At the r²SCAN level, intermetallic MnPdPt₃Zn₃ (Pmmm) shows an incompressibility of 182 GPa.
According to r²SCAN, Y₃AlSe₂ (yttrium aluminum selenide) (Immm) has a lattice constant a of 3.992 angstrom, a cell parameter along the b axis of 5.873 angstrom, a c of 12.86 angstrom, a D_calc of 4.974 g/cc, a mean nearest-neighbour distance of 2.909 angstrom and a minimum atomic pair distance r_min of 2.895 angstrom.
At the r2SCAN+rVV10 level, Co₃NiSe₇S (Cm) shows a D_calc of 6.483 g/cc, a mean nearest-neighbour distance of 2.312 angstrom, a lattice constant a of 10.12 angstrom, a cell parameter along the b axis of 6.919 angstrom, a c of 7.837 angstrom and a lattice angle β of the conventional cell of 130.0 °.
According to DFT-LDA, intermetallic Mg₂PdIn (P4/mmm) (remark: doubtful: the cell and its end members may not have kept one structure) has a ΔE_mix vs. Pm3̄m Pd₃In and Pm3̄m Mg₃In of -182.4 meV atom⁻¹.
According to GGA-PBEsol, the (10-11) surface of Sn2Se3 (R-3c) (8.7 Å film) has a work function of 5.14 eV.
According to HSE, the (100) surface of Mg2Cd2ZnS5 (Imm2) (6.0 Å film) has an E_vac − E_VBM of 6.56 eV.
At the r²SCAN level, Pb substituting for Al in BaPd2Al (R-3m) (1 in 8) shows a lattice constant a of 4.438 angstrom, a c of 17.04 angstrom, an avg. dopant–NN distance (6 neighbors) of 2.726 angstrom and a per-atom volume change ΔV/V0 of 1.921 %.
At the HSE level, an orthorhombic ruthenium diboride(100) slab (18.5 Å film) (remark: doubtful: it includes the strain energy of another functional's geometry) shows a surface energy γ of 2.84 J m⁻².
At the HSE level, Cl_O (site 6 of 7) in La₃TaO₇ (lanthanum tantalum oxide) (P1̄) (1 in 28) shows a lattice constant a of 6.687 angstrom, a cell parameter along the b axis of 6.929 angstrom, a c of 7.819 angstrom, an avg. dopant–NN distance (4 neighbors) of 2.837 angstrom and a per-atom volume change ΔV/V0 of 2.491 %.
At the r²SCAN level, W6Si3C2N (P2) shows a mean N–neighbor distance (6 nearest neighbors) of 2.186 angstrom and a mean C–neighbor distance (6 nearest neighbors) of 2.182 angstrom.
At the GFN1-xTB (tight binding) level, Ga substituting for Ge (site 6 of 8) in SnGe8Si3 (P1) (1 in 16) shows a calculated energy separation between the highest filled and lowest empty states of 0.000 eV.
At the r2SCAN+SOC level, Sn_Sb (site 5 of 5) in ordered GaAs₀.₃₇₅Sb₀.₆₂₅ (P1) (1 in 10) shows a near-Fermi-level density of states (DOS, window half-width ≈ 0.4 eV) of 0.115 states/eV per atom.